{"compound": "BaRh2Sb2", "space_group": "No. 15", "method": "r2SCAN+rVV10", "net magnetization [μ_B/atom]": 0.00}
{"compound": "Na3PO4", "space_group": "P-43n", "method": "DFT (r2SCAN)", "net magnetization [μ_B/atom]": 0.00}
{"compound": "MgCd2O3", "space_group": "No. 12", "method": "DFT (r2SCAN)", "net magnetization [μ_B/atom]": 0.00}
{"compound": "TaTe2", "space_group": "No. 62", "method": "r2SCAN+D4", "net magnetization [μ_B/atom]": 0.00}
{"compound": "CsRb", "space_group": "Pmma", "method": "DFT (r2SCAN)", "net magnetization [μ_B/atom]": 0.05}
{"compound": "cerium brannerite (CeTi2O6)", "method": "r2SCAN+rVV10", "net magnetization [μ_B/atom]": 0.00}
{"compound": "Fe9Al", "space_group": "No. 123", "method": "DFT (r2SCAN)", "net magnetization [μ_B/atom]": 2.33}
{"compound": "AgAlSiSe4", "space_group": "No. 82", "method": "r2SCAN+rVV10", "net magnetization [μ_B/atom]": 0.00}
{"compound": "L21 LaAg2In", "method": "DFT (r2SCAN)", "net magnetization [μ_B/atom]": 0.00}
{"compound": "BaTa7Ru4", "space_group": "No. 129", "method": "DFT (r2SCAN)", "net magnetization [μ_B/atom]": 0.00}
{"compound": "MoIrB", "space_group": "No. 62", "method": "DFT (r2SCAN)", "net magnetization [μ_B/atom]": 0.00}
{"compound": "c-BAs", "method": "DFT (r2SCAN)", "net magnetization [μ_B/atom]": 0.00}
{"compound": "Ru7Nb3O20", "space_group": "No. 11", "method": "DFT (r2SCAN)", "remark": "the magnetic order is undecided", "net magnetization [μ_B/atom]": 0.05}
{"compound": "K2Zr3Pd9P7", "space_group": "P-6", "method": "DFT (r2SCAN)", "net magnetization [μ_B/atom]": 0.00}
{"compound": "IrNbMoO6", "space_group": "P42nm", "method": "r2SCAN+rVV10", "net magnetization [μ_B/atom]": 0.00}
{"compound": "La2Sc3O7", "space_group": "No. 12", "method": "DFT (r2SCAN)", "net magnetization [μ_B/atom]": 0.00}
{"compound": "beta-NaGaO2", "method": "hybrid DFT (HSE06)", "net magnetization [μ_B/atom]": 0.00}
{"compound": "Hf5SiN3", "space_group": "No. 156", "method": "DFT (r2SCAN)", "net magnetization [μ_B/atom]": 0.00}
{"compound": "Al2SbAs", "space_group": "C2", "method": "r2SCAN+rVV10", "net magnetization [μ_B/atom]": 0.00}
{"compound": "Ti8Ge15WO48", "space_group": "No. 1", "method": "hybrid DFT (HSE06)", "net magnetization [μ_B/atom]": 0.03}
{"compound": "V2W2MoO14", "space_group": "No. 1", "method": "r2SCAN+D4", "net magnetization [μ_B/atom]": 0.00}
{"compound": "NiSi", "space_group": "No. 139", "method": "DFT (r2SCAN)", "net magnetization [μ_B/atom]": 0.00}
{"compound": "MoTeS", "space_group": "No. 58", "method": "r2SCAN+rVV10", "net magnetization [μ_B/atom]": 0.00}
{"compound": "monoclinic InSe", "space_group": "C2/m", "method": "r2SCAN+rVV10", "net magnetization [μ_B/atom]": 0.00}